SCAN run on L10 VRh, at 12 GPa finished: N(E) within ~0.2 eV of E_F = 0.960 states/eV per atom, Fermi-surface average of v_F = 4.795 10⁵ m/s
r2SCAN+D3(BJ) run on strontium oxide (SrO4) in P2/m finished: N(E) within ~0.2 eV of E_F = 1.177 states/eV per atom
optB86b-vdW+U run on scandium tin oxide (ScSnO) in P4/nmm finished: N(E) within ~0.2 eV of E_F = 0.259 states/eV per atom
OFR2 run on Zr5C4O in Immm finished: N(E) within ~0.2 eV of E_F = 0.211 states/eV per atom
r²SCAN run on titanium vanadium chromium nitride (Ti3VCrN5) in R3m, +2% biaxial strain in the (0001) plane, other dimensions held finished: N(E) within ~0.2 eV of E_F = 0.484 states/eV per atom, spin polarization around the Fermi energy = 22.04 %, maximum local spin moment = 2.462 Bohr magnetons
LAK run on titanium vanadium germanide (TiVGe2) in Pmm2 finished: N(E) within ~0.2 eV of E_F = 0.582 states/eV per atom, Fermi-surface average of v_F = 4.585 10⁵ m/s
r²SCAN run on platinum zinc germanide (PtZn2Ge) in P6_3/mmc finished: N(E) within ~0.2 eV of E_F = 0.168 states/eV per atom
LDA (VWN) run on Cu6SiGe in Pmm2, -1% uniaxial strain along [100] finished: N(E) within ~0.2 eV of E_F = 0.272 states/eV per atom